Computed values

a-SiO₂ (4.1 OH/nm²), band of the bend of OH bonded to Si (mixed with the Si-O stretch of OH bonded to Si; motion of the slab's own bonds; the lower in wavenumber of 2 such; 5 modes per cell) at the reacting site before the step O-H* + HfCl4 → O-HfCl3* + HCl, 1.5 nm² supercell by rev-vdW-DF2 (remark: such values missed their lab check in r2SCAN+rVV10; one small patch, and a learned potential made the glass) → intensity-weighted average harmonic wavenumber 866 1/cm